Calculated properties

- the reaction Ru(C6H6)(chd)* + O* → Ru(cyclo[CH2CHCHCHCHCH])(C6H6)* + OH* on Ru(0001) precovered with 7.5 O per nm², 1.59 nm² cell, chd: 1,3-cyclohexadiene: r²SCAN+rVV10//rev-vdW-DF2 (remark: the same calculation in rev-vdW-DF2 missed its lab check on clean surfaces' barriers) activation barrier from the separately adsorbed reactants 1.55 eV
- the reaction N2H4* + F* → NH2NH* + HF* on Mo(111): rev-vdW-DF2 (remark: this method missed its lab check; a lower minimum lies just before the saddle) activation barrier from the separately adsorbed reactants 0.56 eV
- surface reaction IrF6(ads) + B(ads) → IrF5(ads) + BF(ads) on Ir(211): RPBE//rev-vdW-DF2 activation barrier from the separately adsorbed reactants 0.83 eV
- the reaction HI* + Cl* → HCl* + I* on Rh(111): optB88-vdW//rev-vdW-DF2 (remark: the same calculation in rev-vdW-DF2 missed its lab check) activation barrier from the separately adsorbed reactants 0.09 eV